Computed values

| Formula | Space group | System | Theory | Remark | Configurational energy (I$\bar{4}$2m ordering taken as zero) [meV atom⁻¹] |
|---|---|---|---|---|---|
| Al1 In2 Se4 | P$\bar{4}$2c | - | HSE06 | doubtful: it includes the strain energy of another functional's geometry | 30.63 |
| Bi4 Ca1 Cs4 Mg2 Sr1 | Ama2 | - | r2SCAN | - | 4.945 |
| Cu2CdGeSe4 | P1 | - | PBEsol | - | 12.09 |
| BeCu2ZrS4 | P1 | - | B1WC | doubtful: it includes the strain energy of another functional's geometry | -32.48 |
| ordered InAs$_{0.25}$Sb$_{0.75}$ | Amm2 | - | AM05 | doubtful: it includes the strain energy of another functional's geometry | 6.975 |
| Li1 O4 Sc1 Zn2 | I$\bar{4}$ | - | r2SCAN | - | -0.749 |
| Fr1 Rb2 Ta1 Te4 | I$\bar{4}$2m | atomic ordering with I222 symmetry | PET-MAD-S 1.6 (machine-learned potential) | - | -0.395 |
| Cu3AsS4 | Pc | - | OFR2 | doubtful: it includes the strain energy of another functional's geometry | 42.66 |
| Cr1 Cu2 Se4 | C2 | - | LDA | doubtful: it includes the strain energy of another functional's geometry | 48.84 |
| Ag3BiSe4 | Amm2 | - | HSE06 | doubtful: it includes the strain energy of another functional's geometry | 31.32 |
| Cd1 Cu2 Hf1 Se4 | Aem2 | - | SG4 | doubtful: it includes the strain energy of another functional's geometry | 67.29 |
| MgCdHg2Se4 | Pmm2 | - | r2SCAN | - | -0.254 |